[DFT (PBE)] Bi1 Sb1 Se1 Te2, 2D form (remark: doubtful): ionisation energy = 5.26 eV
[r2SCAN meta-GGA] Al1 Cl3, 2D form: ionisation energy = 8.31 eV
[LDA+U] Cl1 I1 Ni1, 2D form, in-plane ε_xx = ε_yy = -1.2% (remark: doubtful): ionisation energy = 5.14 eV
[HSE06 hybrid DFT] Cr1 Si1 Te3, 2D form, in-plane ε_xx = ε_yy = +2%: ionisation energy = 5.63 eV
[DFT (PBE)] GaN, sheet: ionisation energy = 5.30 eV
[DFT-LDA] SnGeSe2, sheet, +3.6% biaxial strain in its plane: ionisation energy = 5.17 eV
[DFT (PBE)] ordered Hf0.5Zr0.5Se2, 2D form, uniaxial strain of +2.4% in the sheet plane, transverse to the shortest primitive vector: ionisation energy = 5.48 eV
[HSE06 hybrid DFT] ordered Bi2S1.5Te1.5, 2D form, in-plane ε_xx = ε_yy = +2.4%: ionisation energy = 6.00 eV
[PW91] Re1 S2 Se2 V1, 2D form, uniaxial strain of -0.5% in the sheet plane, transverse to the shortest primitive vector (remark: doubtful): ionisation energy = 5.30 eV
[DFT (PBE)] S1 Se1 Sn1, 2D form (remark: doubtful): ionisation energy = 6.21 eV
[DFT (PBEsol)] Ge1 Se1, 2D form, uniaxially strained by +1.5% along a shortest lattice vector: ionisation energy = 4.41 eV
[HSEsol] ZrTiSn2S8, sheet, +3% biaxial strain in its plane: ionisation energy = 7.38 eV
[PW91] ordered W0.75Mo0.25S1.75Te0.25, 2D form, in-plane ε_xx = ε_yy = -1.2% (remark: doubtful): ionisation energy = 5.30 eV
[DFT (PBEsol)] Pt1 Se2, 2D form: ionisation energy = 5.73 eV
[TPSS] Bi1 Ga1 S3, 2D form: ionisation energy = 6.07 eV
[WC] ZrNCl, sheet, +2.4% biaxial strain in its plane: ionisation energy = 6.45 eV
[LAK] Ge1 S2, 2D form: ionisation energy = 6.16 eV
[r2SCAN meta-GGA] S2 Sn1, 2D form: ionisation energy = 7.12 eV
[r2SCAN meta-GGA] Hf1 O1 Se1, 2D form, in-plane ε_xx = ε_yy = +0.5% (remark: doubtful): ionisation energy = 3.84 eV
[rSCAN] Ca1 I2, 2D form, lattice parameters set to PbI2 values: ionisation energy = 7.13 eV
[DFT (PBE)] S6 Ti1 Zr2, 2D form, +2.4% in-plane uniaxial strain perpendicular to the shortest lattice vector, other dimensions fixed: ionisation energy = 6.20 eV
[HSE06@PBE] Hf2ZrS3Se3, sheet, +1% uniaxial strain along a shortest lattice vector: ionisation energy = 6.28 eV
[DFT (PBE)] Cl6 Cr1 Ti1, 2D form: ionisation energy = 5.04 eV
[PBE0@PBE] Hf3ZrSe8, sheet, +0.75% biaxial strain in its plane: ionisation energy = 6.48 eV
[revPBE] Se2 Sn1, 2D form: ionisation energy = 6.02 eV
[DFT (PBE)] Te2 V1, 2D form, lattice parameters set to WTe2 values: ionisation energy = 5.01 eV
[DFT (PBE)] BiSbS3, sheet: ionisation energy = 6.25 eV
[HSE06 hybrid DFT] Ag1 Cr1 P2 Se6, 2D form, uniaxial strain of +3.6% in the sheet plane, transverse to the shortest primitive vector: ionisation energy = 6.08 eV
[SCAN] Pt3TeSSe4, sheet, -0.8% uniaxial strain along a shortest lattice vector (remark: doubtful): ionisation energy = 5.79 eV
[DFT-LDA] As1 Bi1 Se2 Te1, 2D form, in-plane ε_xx = ε_yy = -1% (remark: doubtful): ionisation energy = 6.03 eV
[HSEsol] TaRhS4, sheet: ionisation energy = 6.36 eV
[DFT (PBEsol)] Pt2 S2 Se1 Sn1 Te3, 2D form, uniaxially strained by +1.2% along a shortest lattice vector (remark: doubtful): ionisation energy = 5.35 eV